Simulation summary

formula; system; method; remark; result
AlAs (aluminum arsenide); Nᵢ migration, neutral charge state, unpaired electrons: 1; DFT-r2SCAN; -; three-dimensional diffusion barrier 1.71 eV
Si; O migration by the vacancy mechanism, diamond-cubic, on Si's site, paired with a vacancy of Si, charge -1, unpaired electrons: 1; DFT-r2SCAN; "The program warned of excitonic_instability at the lowest form or on the highest hop, so an electronic state may not be the lowest; In HSE06 the form with 3 unpaired electrons is 0.09 eV lower, and its own barrier is 2.28 eV; this method missed its lab check"; three-dimensional diffusion barrier 1.73 eV
SiO2; H migration by the interstitial mechanism, α-quartz, charge +1; RPA+ on r²SCAN's orbitals; this method missed its lab check; migration barrier along [0 0 1] 0.41 eV
BAs (boron arsenide); Sᵢ migration, zinc-blende, neutral charge state; DFT-HSE06; this method missed its lab check; three-dimensional diffusion barrier 1.17 eV